At the r2SCAN meta-GGA level, Sn substituting for P in In4AsP3 (P-43m) (1 in 12) shows a substitution energy E_sub of 1.8 eV.
At the PET-OMat-S (machine-learned potential) level, ordered Mg0.5Cd0.5Te (I-42d) shows a volume of 35 A^3/atom.
At the DFT (PBEsol) level, F4PbSr (R-3m) shows a m_e* of 0.59 mₑ.
According to SevenNet-0 (machine-learned potential), HfO8SiTiZr (P2) has a G_H of 46.76 GPa, a Young's modulus (Voigt–Reuss–Hill average) of 129.2 GPa, a highest Γ-point phonon frequency of the simulation cell of 832.3 cm-1, a polycrystalline Poisson's ratio ν (Hill average) of 0.382, a longitudinal wave velocity of the polycrystalline aggregate of 6.778 km/s and a transverse elastic wave velocity in the polycrystal of 2.964 km/s.
According to optB88-vdW, the (100) surface of RhGe (Pnma) (11.3 Å film) (remark: doubtful: it includes the strain energy of another functional's geometry) has a surface energy per unit area of 2.0 J m⁻².
According to DFT-LDA, the (11-20) surface of wurtzite SiGe (P63mc) (7.8 Å film, hydrogen-capped) has a calculated energy gap of 1.6 eV. Measurements on Si0.5Ge0.5 (alloy, amorphous) find an optical gap of 1.45 eV (film, hydrogenated a-Si,Ge:H, about 50 at.% Ge, glow discharge, Tauc plot).
According to DFT-LDA, the (10-10) C2TiV surface (R-3m) (5.2 Å thin film) has a DOS within ~0.2 eV of E_F of 0.578 states/eV per atom.
According to DFT (PBEsol), a Fe_Mn center (site 1 of 2) in hausmannite (Mn3O4) (1/12 substitution) has a net μ_spin per cell of 12.92 μ_B and a maximum local spin moment of 4.043 μ_B.
At the r2SCAN meta-GGA level, a (110)-oriented surface of sinoite (N2OSi2) (14.1 Å thin film) shows a surface energy per unit area of 2.0 J m⁻².
According to r2SCAN meta-GGA, a v_Zr⁰ center in GeO4Zr (I41/a) (24-atom simulation cell, with respect to the elemental phases) (remark: doubtful: it includes the strain energy of another functional's geometry) has a defect formation energy of 18.1 eV.
At the DFT (PBEsol) level, ordered Ge0.3Si0.7 (Imm2) shows a calculated largest eigenvalue gap in the neighborhood of the Fermi level of 0.327 eV and a calculated HOMO-LUMO gap of 0.327 eV. In experiments on Ge0.3Si0.7 (alloy, amorphous), the optical gap is 1.5 eV (film, hydrogenated (a-SiGe:H), Tauc plot).
According to DFT (PBE), alpha-Bi2Pd (C2/m) has a DOS within ~0.2 eV of E_F of 0.357 states/eV per atom.
At the DFT (PBE) level, L12 AuCu3 (Pm-3m) shows a DOS within ~0.2 eV of E_F of 0.274 states/eV per atom.
According to rev-vdW-DF2, a W_Se⁰ center (next to 3 Mo) in MoS2Se2W (P3m1) (supercell size: 24 atoms) has a net μ_spin per cell of 2.001 μ_B and a maximum local spin moment of 1.158 μ_B.
According to PBE0@PBE, the (010) surface of In3Al2GaN6 (Cm) (14.9 Å film) has a calculated minimum direct energy gap of 2.423 eV.
At the TPSS level, AlGaO8P2 (C2) (remark: doubtful: it includes the strain energy of another functional's geometry) shows a ΔE_f of -2.4 eV atom⁻¹.
According to HSE06 hybrid DFT, a nanosheet of BiSbSeTe2 (R3m) (2 ML) (remark: doubtful) has an electron affinity (EA) of 5.1 eV.
According to DFT (PBEsol), a Zn_Cd center in CdHgSSe (R3m) (1/7 substitution) has a unit-cell edge length a of 4.215 Å, a lattice parameter c of 20.60 Å, an average bond length at the dopant site (4 nearest neighbors) of 2.418 Å and a volume change per atom of -1.659 %.
At the MACE-MPA-0 (machine-learned potential) level, Zr4CN3 (C2/m) shows a volume of 12 A^3/atom.
At the HSE06+D3(BJ) level, ordered Ge2.5Si0.5N4 (Pm) shows a calculated largest eigenvalue gap in the neighborhood of the Fermi level of 4.134 eV and a calculated HOMO-LUMO gap of 4.134 eV.
At the DFT (PBEsol) level, the (10-10) PdSe surface (P63/mmc) (13.3 Å thin film) shows a work function of 5.2 eV.
According to PBE0@PBE, the (001) baddeleyite-type NOTa surface (5.1 Å thin film) has a VBM depth below vacuum of 8.0 eV.
At the DFT (PBE) level, a sheet of Hf2ZrS6 (C2/m) (1 layer) shows a VBM depth below vacuum of 6.6 eV.
At the DFT (PBE) level, a neutral Se vacancy in NbWS2Se2 (P-6m2) (24-atom cell) shows a DOS within ~0.4 eV of E_F of 0.305 states/eV per atom.